Crystal  Space group  System  Method  Remark  Result
Cu2InMg3  P4/mmm, no. 123  (001) plane strained biaxially by -0.75%  PBEsol+SOC  -  average DOS within approximately ±0.2 eV of the Fermi level 0.298 states/eV per atom
AgSe2Y  P2/m, no. 10  -  PBEsol  -  electron band mass 0.42 m_0
Pd3Se2  R32, no. 155  10 GPa  r2SCAN  without LO-TO splitting  highest Γ-point phonon frequency 253 1/cm
Pt3W  I4/mmm, no. 139  5 GPa  WC  -  average DOS within approximately ±0.2 eV of the Fermi level 0.683 states/eV per atom; avg. Fermi velocity v_F 4.257 10⁵ m/s
CdMg3S4  P-43m, no. 215  -  PBEsol  -  average high-frequency dielectric constant 4.585; orientationally averaged refractive index in the long-wavelength limit 2.141; birefringence (n_e − n_o) 0.000
AlTe  P-3m1  -  AFQMC  -  energy of cohesion 3.473 eV/atom
AlLiS2  R-3m, no. 166  -  PBEsol  -  low-frequency dielectric constant 16.2
FeLa2Sn  R3m, no. 160  -  HSE06  not the ground state; doubtful: it relaxed to a cell whose proportions differ from the given one's by over 8%; without LO-TO splitting  highest Γ-point phonon frequency 199 1/cm